[HSE06-D3(BJ)//r2SCAN+rVV10] (101)-oriented α-cristobalite SiO2 with single ≡Si–OH groups at a surface concentration of 4.9 nm⁻², reaction O-H* + RuO4 → O-RuO3(OH)*, 1.63 nm² cell (remark: not checked against measurements; its electronic state is in doubt): reaction energy (from the separated reactants to the adsorbed products) = 0.62 eV
[r2SCAN+rVV10] tetragonal ZrO2:Ce (P42/nmc, Ce at 12.5% of cations), clamped to the polar phase's (111) plane at -2% biaxial strain, in its own lowest orientation, one quasi-random Zr28Ce4O64 cell: mean Born effective charge of Ce = 5.44 e, mean Born effective charge of Zr = 5.50 e, mean Born effective charge of O = -2.75 e
[r2SCAN+SOC + Boltzmann transport with a constant mean free path] LiSr2Ge3 [Fmmm], r2SCAN structure, axes a < b < c (remark: the same calculation in r2SCAN missed its lab check; the mean Hall coefficient's sign depends on the scattering that is assumed; so anisotropic that a polycrystal's value can lie far from the mean): ordinary weak-field Hall coefficient at 295 K (negative if electron-like) (field along a) = -19.2 ×10⁻¹⁰ m³/C, ordinary weak-field Hall coefficient at 295 K (negative if electron-like) (field along b) = -34.8 ×10⁻¹⁰ m³/C, ordinary weak-field Hall coefficient at 295 K (negative if electron-like) (field along c) = 35.4 ×10⁻¹⁰ m³/C, ordinary weak-field Hall coefficient at 295 K (negative if electron-like) (averaged over directions) = -6.20 ×10⁻¹⁰ m³/C
[collision-limit rate theory on PBE0-D3(BJ)//ωB97X-D3(BJ)] the gas-phase ligand exchange Ni(CH2CHCH2)Cp + Al(CH3)3 → Ni(CH3)Cp + Al(CH2CHCH2)(CH3)2 (remark: not checked against measurements; no saddle was found, and the real rate may be far lower; needs a change of spin, so may be far slower): log10 of an upper bound on the rate constant in cm³ molecule⁻¹ s⁻¹ (100 °C, triplet path, high-pressure limit) = -20.5, log10 of an upper bound on the rate constant in cm³ molecule⁻¹ s⁻¹ (200 °C, triplet path, high-pressure limit) = -17.6, log10 of an upper bound on the rate constant in cm³ molecule⁻¹ s⁻¹ (300 °C, triplet path, high-pressure limit) = -15.7, log10 of an upper bound on the rate constant in cm³ molecule⁻¹ s⁻¹ (400 °C, triplet path, high-pressure limit) = -14.4